Calculated properties

| formula | space group | case | measured | theory | remark | result |
|---|---|---|---|---|---|---|
| ordered Ga<sub>0.5</sub>Al<sub>0.5</sub>P<sub>0.25</sub>Sb<sub>0.25</sub>As<sub>0.5</sub> | Fmm2 | - | - | PBEsol | - | E<sub>form</sub> -0.32 eV/atom |
| Hf<sub>2</sub>ZrRh | P4/mmm | -0.8% uniaxial strain along [110] | - | HSE06 | without LO-TO splitting | highest optical phonon frequency at Γ 184 cm⁻¹ |
| LaBiAl<sub>2</sub>O<sub>6</sub> | Imm2 | -3% uniaxial strain along [100] | - | PBEsol | without LO-TO splitting | highest optical phonon frequency at Γ 752 cm⁻¹ |
| YLuNb<sub>2</sub>O<sub>8</sub> | C2 | - | - | MACE-MPA-0 (machine-learned potential) | - | shear modulus (VRH average) 61.17 GPa; Hill-averaged Young's modulus 160.6 GPa; largest normal-mode wavenumber at the simulation cell's Brillouin-zone center 779.7 cm⁻¹; YNbO<sub>4</sub>–LuNbO<sub>4</sub> mixing energy (C2/c endmembers as reference) 3.121 meV/atom; ν<sub>H</sub> 0.313; aggregate compressional wave velocity V<sub>P</sub> 5.924 km/s |
| NiCu<sub>4</sub>Al<sub>5</sub> | P4/mmm | - | - | HSE06 | - | computed energy band gap 0.00 eV |
| TaWB<sub>2</sub> | C2 | - | - | PET-OMat-S (machine-learned potential) | - | cell volume per atom 10.9 Å3/atom |
| BaSnS<sub>3</sub> | C2/m | - | - | r2SCAN+SOC | doubtful | m<sub>h</sub>* (harmonic average over directions) 0.647 m_0 |
| beta-WB | Cmcm | - | Young's modulus = 608 GPa (β, orthorhombic Bf CrB-type) | PBEsol | - | electronic density of states near the Fermi level (within about 0.2 eV) 0.398 states/eV per atom; Fermi velocity averaged over the Fermi surface 6.698 10⁵ m/s; shear modulus (VRH average) 204.6 GPa; Hill-averaged Young's modulus 516.2 GPa; ν<sub>H</sub> 0.262; aggregate compressional wave velocity V<sub>P</sub> 6.351 km/s |
| AgAl2O3Br | Cm | - | - | PBEsol | - | Debye temperature derived from elastic moduli 304.6 K |
| Fe<sub>2</sub>Ni<sub>2</sub>Ga | R-3m | - | - | PBEsol | - | bulk modulus B 192 GPa |
| AgSr<sub>2</sub>Br<sub>5</sub> | C2/c | - | - | PBEsol | without LO-TO splitting | highest optical phonon frequency at Γ 147 cm⁻¹ |
| ordered Ta<sub>1.5</sub>Nb<sub>1.5</sub>S<sub>2</sub> | Amm2 | - | - | HSE06+D3(BJ) | doubtful: it relaxed to a cell whose proportions differ from the given one's by over 8% | cell volume per atom 15.4 Å3/atom |